Simulation summary

Crystal; Space group; Case; Functional; Remark; Surface energy [J/m2]
LiTi₂Te₄ (lithium titanium telluride); R3̄m, No. 166; (011̄2) face; r²SCAN+rVV10; -; 0.44
NbV₂Ga intermetallic; Fm3̄m, No. 225; (331) face; r2SCAN meta-GGA; -; 2.57
Ti₃V₂N₅ (titanium vanadium nitride); P2/c, No. 13; (201) face; r2SCAN meta-GGA; -; 1.86
K₅Ti₆Te₁₂ (potassium titanium telluride); P1, No. 1; (101) face; r²SCAN+rVV10; may be polar; 0.21